{"compound": "yttrium iron germanide (Y4FeGe8)", "space_group": "Pmm2, No. 25", "method": "r²SCAN", "net spin moment [μ_B/atom]": 0.00}
{"compound": "LiCeTe2", "space_group": "R-3m", "method": "r2SCAN+rVV10", "net spin moment [μ_B/atom]": 0.00}
{"compound": "thallium yttrium uranium telluride (Tl3YU2Te6)", "space_group": "C2/m, No. 12", "method": "r2SCAN+rVV10", "net spin moment [μ_B/atom]": 0.00}
{"compound": "Ca2RhSnO6", "space_group": "P21/c", "method": "r²SCAN", "net spin moment [μ_B/atom]": 0.00}
{"compound": "lanthanum silver iridium oxide (LaAg2IrO6)", "space_group": "P2_1/c, No. 14", "method": "r²SCAN", "net spin moment [μ_B/atom]": 0.00}
{"compound": "CeTlTeS", "space_group": "R3m, No. 160", "method": "r2SCAN+rVV10", "net spin moment [μ_B/atom]": 0.00}
{"compound": "Ca5Cu2Ir2O12", "space_group": "P1", "method": "r²SCAN", "net spin moment [μ_B/atom]": 0.00}
{"compound": "MnFeAlSi", "space_group": "Pmmm", "method": "r²SCAN", "net spin moment [μ_B/atom]": 0.00}
{"compound": "Mn-Co-Ru compound Mn6CoRu5", "space_group": "Immm, No. 71", "method": "r²SCAN", "net spin moment [μ_B/atom]": 1.65}
{"compound": "lead gallium neptunium bromide (PbGa2NpBr8)", "space_group": "P2/m, No. 10", "method": "r2SCAN+rVV10", "net spin moment [μ_B/atom]": 0.00}
{"compound": "rubidium protactinium neptunium sulfide (Rb3PaNp2S6)", "space_group": "C2/m, No. 12", "method": "r2SCAN+rVV10", "net spin moment [μ_B/atom]": 0.00}
{"compound": "ScNi8In3", "space_group": "P3m1", "method": "r²SCAN", "net spin moment [μ_B/atom]": 0.13}